DFT results

crystal, space group, system, method, result
BaSrMg2Si2, P4mm, at 300 K, DFT-r2SCAN, ω at 50% κph accumulation 49 cm-1; ω at 90% κph accumulation 155 cm-1
V₂Se₉ (vanadium selenide), "C2/c, No. 15", at 300 K, r2SCAN+rVV10, size of cubic forces relative to harmonic forces in per cent for classical thermal motion 18; percentage share of four-phonon interactions in the scattering of heat-conducting phonons 12; percentage contribution of tunneling to thermal conductivity 8